We ran DFT (LDA) on BrCsI$_3$PbRb in Imm2 (remark: doubtful: it includes the strain energy of another functional's geometry) and found that its E$_{mix}$ (ref. Cs$_2$PbBrI$_3$ and Rb$_2$PbBrI$_3$, both Immm) is 0.209 meV per atom.